First-principles data

formula, system, functional, Ir 4f7/2 core-electron binding energy (CEBE) from EF on a scale anchored to one measured line [eV], ΔEB(Ir 4f7/2) relative to the substrate line [eV]
pristine Ir(111), "surface Ir atom (bonded to 9 Ir, and to C of the adsorbate; 0.1 Å above the adsorbate-free surface's top heavy atom; one of 2 alike) beside intact adsorbed C2H2, surface coverage 0.98 nm⁻²", PBEsol ΔSCF on r2SCAN+rVV10 geometries, 60.59, -0.22